DFT results

* Sc4MgCl (space group P-6m2), face: (0 0 1): r2SCAN+rVV10 A({0001})/A_total from the Wulff construction 40 %
* Sc3AlN2 (space group P6_3/mmc, no. 194): r2SCAN+rVV10 A({0001})/A_total from the Wulff construction 12 %
* Ti5CuSb3 (space group P6_3/mcm, no. 193), face: (0 0 1): r2SCAN A({0001})/A_total from the Wulff construction 4 %
* KNa2LaPd6B2 (space group P6/mmm), face: (0 0 1): r2SCAN A({0001})/A_total from the Wulff construction 48 %
* Li3Ca2Rh9As7 (space group P-6), face: (0 0 1): r2SCAN+rVV10 A({0001})/A_total from the Wulff construction 3 %